Formula & Space group & System & Functional & Remark & Defect formation enthalpy ΔH_f [eV] \\
\hline
Mg3Zn5O8 & R3m & neutral Zn vacancy (site 2 of 5), 48-atom cell, from the pure elements & MACE-MPA-0 (machine-learned potential) & - & 4.62 \\
Sr6AuN & C2/m & neutral N vacancy, 32-atom cell, from the pure elements & r²SCAN+rVV10+SOC & doubtful: it includes the strain energy of another functional's geometry & 1.78 \\
monoclinic V6C5 & C2/m & neutral C monovacancy (v_C) (site 1 of 3), supercell size: 33 atoms, chemical potential limit: C-rich & HSE06 & doubtful: it includes the strain energy of another functional's geometry & 1.62 \\
Co6Hf2ZrSi6 & C2/m & neutral Hf vacancy, 30-atom cell, from the pure elements & PBEsol & - & 4.21 \\
calcium difluoride (CaF2) & P-62m & neutral Ca monovacancy (VCa) (site 2 of 2), supercell size: 27 atoms, chemical potential limit: F-rich & r²SCAN+D3(BJ) & doubtful: the cells may differ in a second way, such as a distortion that only some of them made, so their differences needn't come from the stated change & 1.23 \\
CaGe3S4 & Pm & neutral Ca monovacancy (VCa), 32-atom supercell, referenced to the pure elements & LDA & doubtful: it includes the strain energy of another functional's geometry & 5.35 \\
Ba4SbSe2Br & I4/mmm & neutral Br vacancy, 32-atom cell, from the pure elements & r2SCAN & doubtful: it includes the strain energy of another functional's geometry & 4.47 \\
zirconium tritelluride (ZrTe3) & - & neutral Te monovacancy (VTe) (next to 4 Zr) in a sheet, supercell size: 32 atoms, chemical potential limit: Te-rich & LDA & doubtful: it includes the strain energy of another functional's geometry & 2.08 \\
TaNb2W2Mo & Amm2 & neutral Nb monovacancy (VNb) (14-fold site), 24-atom supercell, referenced to the pure elements & PBEsol & - & 3.55 \\
ordered Mg0.5Zn0.5Se0.75Te0.25 & Cm & neutral Te monovacancy (VTe), 32-atom supercell, referenced to the pure elements & AM05 & doubtful: it includes the strain energy of another functional's geometry & 3.05 \\
HfZrTiTe6 & P3m1 & neutral Hf monovacancy (VHf), 36-atom supercell, referenced to the pure elements & r²SCAN+D3(BJ) & - & 4.96 \\
Mg3Al13 & Amm2 & neutral Al-on-Mg antisite defect (AlMg) (next to 11 Al and 1 Mg), supercell size: 32 atoms, chemical potential limit: Mg-rich & AM05 & doubtful: it includes the strain energy of another functional's geometry & -0.11 \\
Al2Se3 & P3m1 & neutral Al interstitial, 45-atom cell, Se-rich & r²SCAN+D3(BJ) & - & 4.68 \\
Sr2Rh3Sn & R-3m & neutral Sn-on-Rh antisite defect (SnRh), 24-atom supercell, referenced to the pure elements & PBEsol & - & -0.15 \\
CaPd6Cu6 & C2/m & neutral Cu monovacancy (VCu) (site 2 of 2), 26-atom supercell, referenced to the pure elements & SevenNet-l3i5 (machine-learned potential) & - & 1.16 \\
LaRuNAs & P4/nmm & neutral N vacancy, 32-atom cell, from the pure elements & PET-OMAD-S (machine-learned potential) & - & 0.34 \\
ordered Cd0.25Hg0.5Zn0.25Te & R3m & neutral Te monovacancy (VTe) (next to 4 Hg), 32-atom supercell, referenced to the pure elements & SevenNet-l3i5 (machine-learned potential) & - & 1.08 \\
YPd2Zn4 & P4_2/mnm & neutral Pd monovacancy (VPd), 28-atom supercell, referenced to the pure elements & HSE06 & doubtful: it includes the strain energy of another functional's geometry & 1.95 \\
Heusler ScAu2Al & - & neutral Al monovacancy (VAl), 32-atom supercell, referenced to the pure elements & r²SCAN+D3(BJ) & doubtful & 1.91 \\
In4GaAl2As7 & P1 & neutral Al vacancy (site 1 of 2), 28-atom cell, from the pure elements & vdW-DF-C09 & doubtful: it includes the strain energy of another functional's geometry & 3.20 \\
Cd2Hg4Se3Te3 & Cm & neutral Hg monovacancy (VHg) (next to 1 Se and 3 Te), 36-atom supercell, referenced to the pure elements & HSE06 & doubtful: it includes the strain energy of another functional's geometry & 2.58 \\
ordered TaW0.5Mo0.5P2 & P-6m2 & neutral Ta monovacancy (VTa), 32-atom supercell, referenced to the pure elements & PBEsol & - & 3.16 \\
BaAgZn2 & R3m & neutral Zn-on-Ag antisite defect (ZnAg), 32-atom supercell, referenced to the pure elements & PBEsol & - & 0.04 \\
Sr2Ir3PtGa4 & P-4m2 & neutral Pt-on-Ga antisite (site 1 of 3), 30-atom cell, from the pure elements & PET-MAD-S 1.6 (machine-learned potential) & - & 0.90 \\